DFT results

## gaseous HBr⁻, doublet, in loosely held pieces, anion of: hydrogen bromide
ωB97X-D3(BJ) results
remark: the ion is at best metastable
bromine–hydrogen distance: 2.219 Å

## gas-phase reaction between Si2H6 and atomic Br yielding SiH3SiH2 and HBr by abstraction
ωB97X-D3(BJ) results
length of the new bromine–hydrogen bond in the second reaction product: 1.42 Å
Br–H Mayer bond order in the second product (new bond): 0.99
Hirshfeld charge of the bromine atom in the second product: -0.10 e